Within r2SCAN with HSE06 band edges, antisite Si on the Mg sublattice in Cu2MgSiS4 (I-42m, tetragonal) (in the growth that favours it most) is found to have a formation energy with Fermi level at valence band top (charge +2) of 0.49 eV, a formation energy with Fermi level at valence band top (charge +1) of 1.46 eV, a formation energy with Fermi level at valence band top (charge 0) of 2.62 eV, a formation energy with Fermi level at valence band top (charge -1) of 4.96 eV and a formation energy with Fermi level at valence band top (charge -2) of 7.55 eV.

Within r2SCAN+rVV10 with HSE06 band edges, La on Sr's site in SrLaSbTe (R3m) (in the growth that favours it most) is found to have a formation energy with Fermi level at valence band top (charge +1) of -0.92 eV and a formation energy with Fermi level at valence band top (charge 0) of -0.02 eV.

Within r2SCAN with HSE06 band edges, a native As interstitial in chernovite (YAsO4) (in the growth that favours it most) is found to have a formation energy with Fermi level at valence band top (charge +2) of -1.40 eV, a formation energy with Fermi level at valence band top (charge +1) of 1.30 eV, a formation energy with Fermi level at valence band top (charge 0) of 5.09 eV, a formation energy with Fermi level at valence band top (charge -1) of 9.82 eV, a formation energy with Fermi level at valence band top (charge -2) of 15.10 eV and a formation energy with Fermi level at valence band top (charge -3) of 20.17 eV.

An O substitutional on N in CaMg3SiN4 (I41/a, tetragonal) (site 16f at 0.09 0.42 0.18, in the growth that favours it most) was studied in r2SCAN with HSE06 band edges, where its formation energy with Fermi level at valence band top (charge +1) equals -1.59 eV, its formation energy with Fermi level at valence band top (charge 0) equals 1.78 eV and its formation energy with Fermi level at valence band top (charge -1) equals 5.40 eV.

Within r2SCAN with HSE06 band edges, a vacancy on the Al sublattice in rhombohedral AlF3 (in the growth that favours it most) is found to have a formation energy with Fermi level at valence band top (charge +2) of 4.94 eV, a formation energy with Fermi level at valence band top (charge 0) of 7.36 eV, a formation energy with Fermi level at valence band top (charge -1) of 10.33 eV, a formation energy with Fermi level at valence band top (charge -2) of 12.98 eV and a formation energy with Fermi level at valence band top (charge -3) of 19.50 eV.

Within r2SCAN+rVV10 with HSE06 band edges, a vacancy on the Ag sublattice in AgAlTeSe (I212121, orthorhombic) (in the growth that favours it most) is found to have a formation energy with Fermi level at valence band top (charge 0) of 1.02 eV and a formation energy with Fermi level at valence band top (charge -1) of 1.12 eV.

Within r2SCAN with HSE06 band edges, a vacancy on the Se sublattice in Cu2SiSe3 (Cc, monoclinic) (site 4a at 0.38 0.42 0.12, in the growth that favours it most) (remark: further charges may be stable) is found to have a formation energy with Fermi level at valence band top (charge 0) of 1.56 eV.

A F substitutional on O in BaNdGaO4 (P212121, orthorhombic) (site 4a at 0.24 0.45 0.3, in the growth that favours it most) was studied in r2SCAN with HSE06 band edges (remark: further charges may be stable), where its formation energy with Fermi level at valence band top (charge +1) equals -2.56 eV, its formation energy with Fermi level at valence band top (charge 0) equals 2.09 eV and its formation energy with Fermi level at valence band top (charge -1) equals 5.83 eV.

A N substitutional on O in monazite-type SrSeO4 (site 4e at 0.33 0.61 0.02, in equilibrium with the phases into which the crystal would decompose) was studied in r2SCAN with HSE06 band edges (remark: further charges may be stable), where its formation energy with Fermi level at valence band top (charge +2) equals 0.86 eV, its formation energy with Fermi level at valence band top (charge +1) equals 2.25 eV, its formation energy with Fermi level at valence band top (charge 0) equals 4.53 eV and its formation energy with Fermi level at valence band top (charge -1) equals 7.86 eV.

Within r2SCAN+rVV10 with HSE06 band edges, a vacancy on the Cs sublattice in CsDyS4 (P4/nbm, tetragonal) (in the growth that favours it most) is found to have a formation energy with Fermi level at valence band top (charge 0) of 0.56 eV and a formation energy with Fermi level at valence band top (charge -1) of 0.65 eV.

C on N's site in Mg2GeSiN4 (Pmn21) (site 4b at 0.24 0.81 0.09, in the growth that favours it most) was studied in r2SCAN with HSE06 band edges (remark: further charges may be stable), where its formation energy with Fermi level at valence band top (charge 0) equals 2.79 eV and its formation energy with Fermi level at valence band top (charge -1) equals 4.65 eV.

A vacancy on the Y sublattice in YScSe3 (C2/m, monoclinic) (in the growth that favours it most) was studied in r2SCAN+rVV10 with HSE06 band edges (remark: further charges may be stable), where its formation energy with Fermi level at valence band top (charge +1) equals 1.97 eV, its formation energy with Fermi level at valence band top (charge -1) equals 2.68 eV and its formation energy with Fermi level at valence band top (charge -3) equals 4.20 eV.

Within r2SCAN with HSE06 band edges, Sr vacancy in Sr2Zn2As3 (C2/m) (site 4i at 0.23 0 0.84, in the growth that favours it most) (remark: further charges may be stable) is found to have a formation energy with Fermi level at valence band top (charge -2) of 1.63 eV.

A Cr substitutional on Zn in ordered Cd0.5Zn0.5Se (P3m1, trigonal) (in the growth that favours it most) was studied in r2SCAN+rVV10 with HSE06 band edges, where its formation energy with Fermi level at valence band top (charge +2) equals 0.39 eV, its formation energy with Fermi level at valence band top (charge +1) equals 0.19 eV, its formation energy with Fermi level at valence band top (charge 0) equals 0.72 eV and its formation energy with Fermi level at valence band top (charge -1) equals 2.48 eV.

A N substitutional on S in SiSeS (P21/c, monoclinic) (in the growth that favours it most) was studied in r2SCAN+rVV10 with HSE06 band edges, where its formation energy with Fermi level at valence band top (charge +1) equals 3.78 eV, its formation energy with Fermi level at valence band top (charge 0) equals 3.06 eV and its formation energy with Fermi level at valence band top (charge -1) equals 4.10 eV.

A Li substitutional on Cd in CdSiAsP (Cc, monoclinic) (in the growth that favours it most) was studied in r2SCAN with HSE06 band edges, where its formation energy with Fermi level at valence band top (charge 0) equals 1.00 eV and its formation energy with Fermi level at valence band top (charge -1) equals 1.03 eV.

Within r2SCAN+rVV10 with HSE06 band edges, a vacancy on the Sr sublattice in ordered Sr0.5Ca0.5Se (P4/nmm, tetragonal) (in the growth that favours it most) is found to have a formation energy with Fermi level at valence band top (charge +2) of 1.84 eV, a formation energy with Fermi level at valence band top (charge -1) of 2.99 eV and a formation energy with Fermi level at valence band top (charge -2) of 3.99 eV.

A Cl substitutional on S in BaAgSF (P4/nmm, tetragonal) (in the growth that favours it most) was studied in r2SCAN with HSE06 band edges (remark: further charges may be stable), where its formation energy with Fermi level at valence band top (charge +1) equals -0.05 eV and its formation energy with Fermi level at valence band top (charge -1) equals 4.08 eV.

Within r2SCAN+rVV10 with HSE06 band edges, an O substitutional on As in BaAs2 (Pc, monoclinic) (site 2a at 0.9 0.35 0.71, in the growth that favours it most) is found to have a formation energy with Fermi level at valence band top (charge +1) of 1.32 eV and a formation energy with Fermi level at valence band top (charge -1) of 1.77 eV.

Within r2SCAN with HSE06 band edges, a Co substitutional on vanadium in CaBi6V4O20 (P-1, triclinic) (site 2i at 0.34 0.38 0.25, in the growth that favours it most) is found to have a formation energy with Fermi level at valence band top (charge -4) of 12.78 eV.

Within r2SCAN with HSE06 band edges, a Li substitutional on Cd in chalcopyrite CdSiP2 (in the growth that favours it most) is found to have a formation energy with Fermi level at valence band top (charge 0) of 1.23 eV and a formation energy with Fermi level at valence band top (charge -1) of 1.27 eV.

C on O's site in SrWO4 (P4/nbm) (in the growth that favours it most) was studied in r2SCAN with HSE06 band edges, where its formation energy with Fermi level at valence band top (charge +3) equals -2.86 eV, its formation energy with Fermi level at valence band top (charge +1) equals 0.89 eV, its formation energy with Fermi level at valence band top (charge 0) equals 3.47 eV, its formation energy with Fermi level at valence band top (charge -1) equals 7.61 eV and its formation energy with Fermi level at valence band top (charge -2) equals 11.81 eV.

Within r2SCAN with HSE06 band edges, interstitial S in SrB2S4 (P21/c) (in the growth that favours it most) (remark: further charges may be stable) is found to have a formation energy with Fermi level at valence band top (charge +2) of 0.67 eV, a formation energy with Fermi level at valence band top (charge +1) of 0.78 eV, a formation energy with Fermi level at valence band top (charge 0) of 0.78 eV, a formation energy with Fermi level at valence band top (charge -1) of 4.06 eV and a formation energy with Fermi level at valence band top (charge -2) of 6.76 eV.

Within r2SCAN with HSE06 band edges, a vacancy on the Sr sublattice in Sr2O(CN2) (R-3m, rhombohedral) (in the growth that favours it most) is found to have a formation energy with Fermi level at valence band top (charge +2) of 5.19 eV, a formation energy with Fermi level at valence band top (charge -1) of 6.13 eV and a formation energy with Fermi level at valence band top (charge -2) of 7.82 eV.